Within r2SCAN+U, Ca2TaMoO6 [P21/m] is found to have a maximum local magnetic moment of 1.62 Bohr magnetons, a μ0M of 0.00 T and a FM stabilisation energy against the most favourable competing order of -53 meV per magnetic atom. Within r2SCAN, YTa2Ru3 [P4/mmm] is found to have a maximum local magnetic moment of 0.25 Bohr magnetons, a μ0M of 0.00 T, an absolute value of the spin polarization at EF of 0.00 % and a FM stabilisation energy against the most favourable competing order of -9 meV per magnetic atom. PuIr3B2 [P6/mmm] was studied in r2SCAN, where its maximum local magnetic moment equals 4.93 Bohr magnetons, its μ0M equals 0.00 T, its absolute value of the spin polarization at EF equals 0.00 % and its FM stabilisation energy against the most favourable competing order equals -9 meV per magnetic atom. Within r2SCAN+U+rVV10, MgMnCl4 [R-3m] (remark: the magnetic order is undecided) is found to have a maximum local magnetic moment of 4.49 Bohr magnetons, a μ0M of 0.43 T and a FM stabilisation energy against the most favourable competing order of 0.0 meV per magnetic atom.